First-principles data

## Se2S in C2
r2SCAN+rVV10 results
density: 4.02 g/cm³
energy above competing phases: 34 meV/atom
cohesive energy: 2.78 eV/atom

## CoSbTe in P2_1/c
r2SCAN meta-GGA results
density: 8.16 g/cm³
energy above competing phases: -20 meV/atom
cohesive energy: 3.36 eV/atom
states at Fermi level: 0.21 per eV per atom
expt.: CoSbTe (marcasite type, Pnnm): density 8.11 g/cm³ (298 K, X-ray density)

## CdSn4Se5 in P3m1
r2SCAN+rVV10 results
density: 5.85 g/cm³
energy above competing phases: 55 meV/atom
cohesive energy: 3.34 eV/atom

## CaBAsO5 in C2/c
r2SCAN meta-GGA results
density: 4.49 g/cm³
energy above competing phases: 155 meV/atom
cohesive energy: 5.39 eV/atom
expt.: CaBAsO5 (hexagonal): density 3.7 g/cm³

## Ga4Te3S in R3m
optB86b-vdW results
density: 5.05 g/cm³
energy above competing phases: 30 meV/atom

## Ho2Mn2O7 in Imm2
r2SCAN+U results
density: 7.57 g/cm³
energy above competing phases: 66 meV/atom

## Nb2SeS5 in P-1
r2SCAN+rVV10 results
density: 4.43 g/cm³
energy above competing phases: 45 meV/atom
cohesive energy: 4.85 eV/atom

## CsNaAl2Te2S2 in P-1
r2SCAN+rVV10 results
density: 3.48 g/cm³
cohesive energy: 3.73 eV/atom

## CrNb5AsTe7 in Pm
r2SCAN meta-GGA results
density: 6.93 g/cm³
energy above competing phases: 44 meV/atom
cohesive energy: 4.42 eV/atom
states at Fermi level: 0.31 per eV per atom

## HfTiC2 in P4/mmm
r2SCAN meta-GGA results
density: 9.11 g/cm³
energy above competing phases: 66 meV/atom
cohesive energy: 7.54 eV/atom
states at Fermi level: 0.12 per eV per atom

## Ag15Co15In2Sb2O38 in P3
r2SCAN+U+rVV10 results
density: 7.26 g/cm³
energy above competing phases: 59 meV/atom

## La2MgSnO6 in R-3
r2SCAN meta-GGA results
density: 6.66 g/cm³
energy above competing phases: 14 meV/atom
cohesive energy: 6.05 eV/atom